| Crystal | Symmetry | Functional | Remark | Density of states within about 0.2 eV of the Fermi level [states/eV per atom] | Mean Fermi velocity [10⁵ m/s] | Spin polarisation near the Fermi level [%] | Largest spin moment on one atom [μB] |
|---|---|---|---|---|---|---|---|
| LuMnNO | P4/mmm | vdW-DF2 | not the ground state | 0.221 | 4.480 | -0.03 | 4.276 |